formula, space group, functional, effective electron mass in the b direction [m_0], electron effective mass along a [m_0], electron effective mass along c [m_0]
Ba₃TiAs₄, Pnma, r2SCAN+rVV10, 0.44, 1.8, 11